Computed values

With r2SCAN meta-GGA, we obtain for Cu substituting for Rh (CuRh) in RhAl (Pm-3m) (remark: not checked against measurements) a formation energy relative to the most stable Cu site in the extreme Rh-rich limit, where a native defect has zero formation energy of 2.51 eV, a formation energy relative to the most stable Cu site in the extreme Al-rich limit, where a native defect has zero formation energy of 0.00 eV and a formation energy above that of the most favorable Cu site, for chemical potentials at the middle of their allowed range of 0.87 eV.
Calculations on Cu substituting for Si (CuSi) in NiSi (Pnma) with RPBE (remark: not checked against measurements) yield a formation energy relative to the most stable Cu site in the extreme Ni-rich limit, where a native defect has zero formation energy of 0.00 eV, a formation energy relative to the most stable Cu site in the extreme Si-rich limit, where a native defect has zero formation energy of 2.28 eV and a formation energy above that of the most favorable Cu site, for chemical potentials at the middle of their allowed range of 0.41 eV.
Calculations on Cu substituting for Si (CuSi) in NiSi2 (Fm-3m) with DFT (PBEsol) (remark: not checked against measurements; the real crystal may never be dilute in its defects) yield a formation energy relative to the most stable Cu site in the extreme Ni-rich limit, where a native defect has zero formation energy of 0.00 eV, a formation energy relative to the most stable Cu site in the extreme Si-rich limit, where a native defect has zero formation energy of 0.64 eV and a formation energy above that of the most favorable Cu site, for chemical potentials at the middle of their allowed range of 0.00 eV.
Calculations on Cu substituting for Mo (CuMo) in Mo3Al (Pm-3n) with RPBE (remark: not checked against measurements) yield a formation energy relative to the most stable Cu site in the extreme Mo-rich limit, where a native defect has zero formation energy of 2.05 eV, a formation energy relative to the most stable Cu site in the extreme Al-rich limit, where a native defect has zero formation energy of 0.00 eV and a formation energy above that of the most favorable Cu site, for chemical potentials at the middle of their allowed range of 0.79 eV.